- VWGeSi₃ (P4mm): r²SCAN+SOC (remark: doubtful: it includes the strain energy of another functional's geometry) energy of formation -0.2 eV/atom
- Y₄IrTe₃ (Cmmm): GAM density of states within about 0.4 eV of the Fermi level 0.593 states/eV per atom
- CaMnRhP₂ (I-4m2), (1 0 0) slab, 3.9 Å thick film: r2SCAN electron affinity 3.3 eV
- Hf₂TaSe₄Te₂ (P3m1), neutral v_Se defect (site 2 of 4), calculated in a cell of 36 atoms: HSE06+D3(BJ) density of states within about 0.4 eV of the Fermi level 0.326 states/eV per atom
- YBiV₂O₈ (I-4m2), (1 0 0) slab, 3.6 Å thick film: HSE06 mean distance to the nearest neighbour 1.787 Å, distance between the film's outermost nuclei 2.595 Å, shortest distance between two atoms 1.673 Å
- Cs2SnCl2I2 (I4/mmm), (100) surface, 11.1 Å film: PBEsol electron affinity 2.9 eV
- Sr₂OPo (P4/nmm), (1 0 0) slab, 9.6 Å thick film: PBEsol surface energy 0.6 J/m2
- Hf₂ZnC (Cmcm), (0 0 1) slab, 6.7 Å thick film: r2SCAN work function 4.0 eV
- LaAg₂AlIn (P4/mmm): vdW-DF3-opt1 volume 23 Å³/atom
- AuAg₄In (C2/m), (1 0 0) slab, 4.3 Å thick film: HSE06 calculated band gap 0.0 eV
- MgTi2Pd4Zn (R-3m), neutral Zn vacancy, 32-atom cell, from the pure elements: PBEsol defect formation energy 2.0 eV
- TaW₅Mo (Fmm2): MACE-MPA-0 (machine-learned potential) bulk modulus 344 GPa
- ScRhCu2 (I4/mmm), (100) surface, 3.7 Å film: LDA work function 3.2 eV
- rocksalt scandium monoselenide, Lu_Sc defect, sublattice concentration 1/16: HSE06 density of states within about 0.4 eV of the Fermi level 0.496 states/eV per atom
- LaCo₄B₄ (P4₂/n), Lu_La defect, sublattice concentration 1/4: PBEsol density of states within about 0.4 eV of the Fermi level 0.527 states/eV per atom
- TaMo₃S₇Se (P3m1), P_S defect (site 3 of 7), sublattice concentration 1/28: r²SCAN+D3(BJ) lattice constant a 3.227 Å, lattice constant c 24.75 Å, mean distance from the doped site to its 3 nearest neighbours 2.439 Å, change in volume per atom 0.033 %